First-principles data

the aqueous conversion of [Zn(C2H4NO2)(OH)(H2O)3] (octahedral, singlet, ligand bound by 1 amine N and 1 carboxyl O) to [Zn(C2H4NO2)(OH)(H2O)2] (trigonal bipyramidal, singlet, ligand bound by 1 amine N and 1 carboxyl O), balanced by liquid water; ligand, in any protonation state: glycinate by LC-ωPBE-D3(BJ)/SMD//B3LYP-D4 with no outer waters (remark: not checked against measurements) => standard Gibbs energy change at 25 °C -16.2 kJ/mol
aqueous conversion of [Ce(NH3)(H2O)8]³⁺ (tricapped trigonal prismatic, doublet) to [Ce(NH3)(H2O)6]³⁺ (capped octahedral, doublet), H₂O(l) used to balance the equation by ωB97M-V/SMD//B3LYP-D4 with no outer waters (remark: not checked against measurements) => standard Gibbs energy change at 25 °C 8.4 kJ/mol
the aqueous conversion of [Ce(H3SiO4)(H2O)7]²⁺ (dodecahedral, doublet, ligand bound by 1 O, protonated at O ×3) to [Ce(H3SiO4)(H2O)8]²⁺ (capped square antiprismatic, doublet, ligand bound by 1 O, protonated at O ×3), balanced by liquid water; ligand, in any protonation state: silicate by LC-ωPBE-D3(BJ)/SMD//B3LYP-D4 with no outer waters (remark: not checked against measurements) => standard Gibbs energy change at 25 °C 19.1 kJ/mol
aqueous conversion of [CrF4(OH)(H2O)]²⁻ (octahedral, quartet) to [CrF4(OH)]²⁻ (square pyramidal, quartet), H₂O(l) used to balance the equation by LC-ωPBE-D3(BJ)/SMD//B3LYP-D4 with no outer waters (remark: not checked against measurements) => standard Gibbs energy change at 25 °C 17.7 kJ/mol
aqueous conversion of [Y(H3SiO4)(H2O)7]²⁺ (dodecahedral, singlet, ligand bound by 1 O, protonated at O ×3) to [Y(H3SiO4)(H2O)6]²⁺ (capped trigonal prismatic, singlet, ligand bound by 1 O, protonated at O ×3), balanced by liquid water; ligand, in any protonation state: silicate by r²SCAN-D4/SMD//B3LYP-D4 with no outer waters (remark: not checked against measurements) => standard Gibbs energy change at 25 °C 8.4 kJ/mol
aqueous conversion of [Co(C4H13N3)(H2O)3]²⁺ (octahedral, quartet, ligand bound by 3 amine N) to [Co(C4H13N3)(H2O)2]²⁺ (trigonal bipyramidal, quartet, ligand bound by 3 amine N), balanced by liquid water; ligand, in any protonation state: diethylenetriamine by r²SCAN-D4/SMD//B3LYP-D4 with no outer waters (remark: not checked against measurements) => standard Gibbs energy change at 25 °C 3.6 kJ/mol
aqueous conversion of [Ni(NH2O)(H2O)5]⁺ (octahedral, triplet, ligand bound by 1 amine N) to [Ni(NH2OH)(OH)(H2O)4]⁺ (octahedral, triplet, ligand bound by 1 O on N, protonated at amine N), balanced by liquid water; ligand, in any protonation state: hydroxylamine by PBE0-D3(BJ)/SMD//B3LYP-D4 with no outer waters (remark: not checked against measurements) => standard Gibbs energy change at 25 °C -3.1 kJ/mol
the aqueous conversion of [MoO2(C4H3O6)(OH)(H2O)]²⁻ (distorted octahedral, singlet, ligand bound by 1 alcohol O and 1 carboxyl O, protonated at alcohol O) to [MoO2(C4H3O6)(OH)]²⁻ (octahedral, singlet, ligand bound by 1 alcohol O, 1 alcohol OH and 1 carboxyl O, protonated at coordinated alcohol O), balanced by liquid water; ligand, in any protonation state: L-tartrate by ωB97M-V/SMD//B3LYP-D4 with no outer waters (remark: not checked against measurements) => standard Gibbs energy change at 25 °C 1.1 kJ/mol